Simulation summary

Ag₂Pu (Immm, No. 71)
functional: r²SCAN
formation energy per atom: -0.10 eV atom⁻¹

CaPdPb (P-62m)
functional: r²SCAN
formation energy per atom: -0.69 eV atom⁻¹